Computed values

Au7Ca3Ge2Sn2 (Imm2); r²SCAN; rigidity modulus 26 GPa; Young's modulus (Y) 72 GPa
Cu2Lu2O5 (Pna2_1); r²SCAN+U; bulk modulus 139 GPa
GePaRu (Pnma); r²SCAN; rigidity modulus 48 GPa; Young's modulus (Y) 130 GPa
TlScZr3Ti4O16 (P1), (001) surface; r²SCAN; γ_surf 0.09 J/m²
AgAl2O4Pd (R-3m); r²SCAN; spectral width of the hyperbolic region 0.66 eV; chroma in the L*a*b* color space 2; L* value 48; a* (+ red, − green) 0.00; CIELAB b* 2; minimum plasma frequency over polarization directions 0.02 eV
O13Pb4Sb2Sn2 (C222_1); r²SCAN; cell volume per atom 14.2 A^3/atom
GaGePt3SiTi3 (Cm); r²SCAN with the coupling to phonons; r2SCAN Sommerfeld coefficient 18.78 mJ/(mol K²)
BaHfP2 (R-3m), (10-14)-oriented surface; r²SCAN; E_vac − E_F 3.39 eV
CsCuTe2S2 (P212121); HSE; calculated minimum direct band gap 1.71 eV; calculated E_g (with SOC) 1.67 eV
Y2O2Te (yttrium oxytelluride) (P-3m1); r²SCAN; bulk modulus 104 GPa
LiGa3SnP4 (P63mc), (11-20) surface; r²SCAN+rVV10; γ_surf 1.05 J/m²
HfN2Sc (R-3m); r²SCAN; cell volume per atom 11.5 A^3/atom
Co4Ga5Pt (P4/mmm), (001)-oriented surface; r²SCAN; E_vac − E_F 4.76 eV
Ba3Co2F12 (Pn-3m), element: F; an NMR calculation (GIPAW in r²SCAN-L); ¹⁹F shielding tensor span 488 ppm
La4GaTe3 (P2/c); r²SCAN+rVV10; formation enthalpy -1.57 eV/atom
ordered Ge0.8Si0.2Te (R3m), temperature: 600, bands: hse06, carriers: electrons, doping: 19; perturbation theory (r²SCAN); ion-clamped dielectric constant passed to AMSET 42.6